r2SCAN molecular dynamics gives the recoil ejection of Se from the surface of monolayer WSe2 (kick 25° from the outward normal at a random open azimuth to the Se atom, which has 3 Se-W bonds to the surface and is outermost, 1.51 nm² cell at 0 K, one trajectory after a recoil of 6.472 eV) a m(Se) within the atomic spheres at t = 244.56 fs of 1.09 Bohr magnetons.